Calculated properties

Compound  Case  Theory  Remark  Lowest segregation energy, referenced to a substitutional site in bulk Cu (negative values favour segregation) [eV]
Mg at the Σ17 (410) symmetric tilt grain boundary ([001] tilt axis) in fcc Cu  1 solute atom per 0.79 nm²  DFT-r2SCAN  this method missed its lab check  -0.99